First-principles data

The (103) face of BiTh2N2 in I4/mmm was studied in DFT-r2SCAN (remark: on (103), next to N and Th), where its E_a(H2(g) dissociative adsorption, r2SCAN) equals 0.365 eV, its r2SCAN transition-state energy for H2 dissociation equals 0.36 eV and its r2SCAN energy of H2 fragments coadsorbed on neighboring sites equals 0.03 eV.

The (001) face of NbPd6Ag in P4/mmm was studied in DFT-r2SCAN (remark: on the PdAg side of (001), with the saddle 0.16 eV below the gas), where its E_a(H2(g) dissociative adsorption, r2SCAN) equals 0 eV.

The (100) surface of Sc6Ga2N in Fm-3m was studied in the study of a molecule's splitting in DFT (r²SCAN, on a path from the gas that only a learned potential relaxed) (remark: on the Sc4N side of (100)), where its E_a(H2(g) dissociative adsorption, r2SCAN) equals 0 eV.

Within DFT-r2SCAN, the (010) face of Ba7In3O2 in Cmmm (remark: on the BaIn side of (010), next to Ba) is found to have an E_a(H2(g) dissociative adsorption, r2SCAN) of 0.179 eV.